Q: What does r²SCAN give for a Zn atom (bonded to 4 O at 1.91 to 2.09 Å) in indium zinc oxide (amorphous, 1 In per 5 Zn) (defect-free, quenched sample 6) (remark: such values missed their lab check; a learned potential made the glass)?
A: The quadrupole coupling C_Q of ⁶⁷Zn is 36.1 MHz and the field-gradient asymmetry η is 0.20.

Task: estimate the PBEsol on HSE06 geometries result for a complex of a B dopant on a Si site and K at an interstitial site (B_Si–Kᵢ) in α-quartz SiO₂ (charge +1, spin 1/2, about C1 symmetry, nucleus: O with 2 Si at 1.59 to 1.62 Å, 2.6 Å from the atom with the most spin).
Answer: isotropic ¹⁷O hyperfine coupling a -1.43 MHz, axial ¹⁷O hyperfine coupling b (A∥ = a + 2b) -7.89 MHz, quadrupole coupling eQVzz/h of ¹⁷O -4.35 MHz and net spin on the atom (in its Voronoi cell) 0.045 electrons